DFT results

Within RPBE//r2SCAN+rVV10, the etch step *Al + *NH2 + HF(g) + H2O(g) → *Al-F + H2O(g) + NH3(g) (HF turning NH2 into NH3, with H2O as the proton's relay) on AlN(0001) surface with three quarters of its outermost Al atoms capped by NH₂ and the remainder by NH₃ (1.00 nm² cell) (remark: not checked against measurements; the polar slab has an unscreened field) is found to have an activation barrier (from an intermediate) of 1.93 eV, an E_TS (relative to separated reactants) of 1.30 eV and a backward barrier from a reaction intermediate of 0.42 eV.
The reaction O-H* + CoCp(CO)2 → O-Co(CO)2* + CpH (CoCp(CO)2 = dicarbonyl(cyclopentadienyl)cobalt) on methylated amorphous SiO2 (a model of SiOCH), with 2.8 Si-CH3 and 1.4 OH per nm² (1.45 nm² cell) was studied in optB88-vdW//r2SCAN+rVV10 (remark: r2SCAN+rVV10 missed its lab check on barriers; one patch of a glass that a learned potential made; the slab may have a lower form), where its ΔE‡ (from the adsorbed state) equals 1.74 eV and its apparent activation energy relative to the separated reactants equals 0.80 eV.
The reaction H* + H* → H2(g) (recombinative desorption; both atoms leave one Ge atom) with both atoms from the first of two neighbouring top atoms that aren't dimerised (GeH-H and GeH-H) on hydrogen-covered germanium (001)-2×1 surface with its in-plane lattice parameter changed by +1.5% (2.64 nm² cell) was studied in ωB97M-V//r2SCAN+rVV10 (remark: r2SCAN+rVV10 missed its lab check on barriers), where its activation energy barrier (E_a) equals 1.83 eV and its E_b,rev referenced to the adsorbed products equals 0.69 eV.
The reaction SiF4(g) → SiF3* + F* (dissociative adsorption) at two bonded surface atoms (bare Si and bare Si) on otherwise hydrogen-terminated Si(110) surface (1.25 nm² cell) was studied in rev-vdW-DF2//r2SCAN+rVV10 (remark: r2SCAN+rVV10 missed its lab check on barriers), where its transition-state energy above the adsorbed reactants equals 0.45 eV, its energy of the transition state with respect to the infinitely separated reactants equals 0.22 eV, its barrier ΔE‡ to the back reaction equals 2.02 eV and its overall energy barrier (largest rise from any state to a subsequent one) equals 0.45 eV.
The reaction BH2* → BH* + H* (decomposition of an adsorbed fragment; the group's H moves to a surface C atom that is two bonds from its site) at two neighbouring atoms of a step's edge (C-BH2 and bare C) on otherwise H-terminated 4H-SiC(0001) with bilayer steps (2.62 nm² cell) was studied in rev-vdW-DF2//r2SCAN+rVV10 (remark: r2SCAN+rVV10 missed its lab check on barriers), where its activation energy barrier (E_a) equals 0.75 eV.
The reaction C6H11O* + H* → C6H12O at a full inhibitor layer of 3-hexyne (bound by hexyne + H* → C6H11*; 2.7 per nm²) on amorphous TiO2 with 4.1 OH per nm² (1.46 nm² cell) was studied in ωB97M-V//r2SCAN+rVV10 (remark: r2SCAN+rVV10 missed its lab check on layers' densities and losses; one patch of a glass that a learned potential made), where its kinetic barrier equals 0.87 eV, its energy change of reaction, with the products still adsorbed equals 0.62 eV, its energy change of reaction, with the gaseous product released from the surface equals 2.22 eV and its E_des of the gaseous product equals 1.60 eV.
Within ωB97M-V//r2SCAN+rVV10, the reaction O-SiMe3* + ZnEt2 → O-ZnEt* + SiMe3Et (inhibitor's displacement; following O-H* + SiMe3(NMe2) → O-SiMe3* + HNMe2; the grafted Si is bonded to one O of the surface) on hydroxylated (0001) surface of α-Al₂O₃ with a bridging OH density of 15.3 nm⁻² (1.37 nm² cell) (remark: not checked against measurements; a lower path may exist) is found to have a transition-state energy relative to the adsorbed state of 3.83 eV, a TS energy vs. separated reactants of 2.97 eV, an E_b,rev referenced to the adsorbed products of 3.58 eV and an overall barrier height, largest energy difference between any state and a later, higher one, counting desorption of 3.83 eV.
The etch step (*N)SnF3 + HF(g) → *NH + SnF4(g) (HF breaking the last Sn-N back bond; once the site has reacted with 2 HF; Sn in place of the reacting Si atom; the site also has a dative bond to *NH; the site also has a dative bond to *NH2) on β-Si₃N₄(0001) surface with 6.0 NH₂ groups and 6.0 NH groups per nm² (1.50 nm² cell) was studied in RPBE//r2SCAN+rVV10 (remark: r2SCAN+rVV10 missed its lab check on barriers), where its intrinsic activation barrier (referenced to the adsorbed reactants) equals 1.25 eV, its E_TS (relative to separated reactants) equals 0.81 eV, its reverse activation barrier with respect to the adsorbed final state equals 2.14 eV and its overall activation barrier including desorption (largest uphill energy difference from any state to a later one) equals 1.25 eV.
Within HSE06-D3(BJ)//r2SCAN+rVV10, the ligand transfer O* + SF4 → O-SF3* + F*, which hands F to a top Co atom (originally bonded to 5 O) on bare (100) facet of CoO (1.42 nm² cell) (remark: not checked against measurements; a higher saddle may lie on the way; a surface atom is also pulled from its site) is found to have a ΔE‡ relative to the adsorbed state of 1.44 eV.
Within rev-vdW-DF2//r2SCAN+rVV10, the reaction O-H* + Hf(NO3)4 → O-Hf(NO3)3* + HNO3 on hydroxylated monoclinic ZrO2(-111), with 4.5 bridging OH per nm² (1.33 nm² cell) (remark: r2SCAN+rVV10 missed its lab check on barriers; a higher saddle may lie on the way; a lower path may exist; includes a rearrangement of the surface; the adsorbed molecule has a nearly broken bond; the saddle may be that of another motion) is found to have a ΔE‡ (from the adsorbed state) of 1.59 eV.
Within rev-vdW-DF2//r2SCAN+rVV10, the reaction O-H* + HfCp2Cl2 → O-Hf(C5H5)2Cl* + HCl (HfCp2Cl2 = dichlorobis(cyclopentadienyl)hafnium) on O-terminated TiN(111) with 1 ML O on the sites of the next N layer and H on 1/3 of the O atoms (0.93 nm² cell) (remark: r2SCAN+rVV10 missed its lab check on barriers; a lower path may exist) is found to have a ΔE‡ (from the adsorbed state) of 1.51 eV and an apparent activation energy relative to the separated reactants of 0.57 eV.
Within r2SCAN+rVV10, the reaction O-H* + HfI4 → O-HfI3* + HI on a-WO₃ surface (4.1 OH nm⁻²) representing the native oxide of tungsten (1.46 nm² cell) (remark: this method missed its lab check on barriers; one patch of a glass that a learned potential made) is found to have a ΔE‡ (from the adsorbed state) of 0.64 eV and an apparent activation energy relative to the separated reactants of -0.63 eV.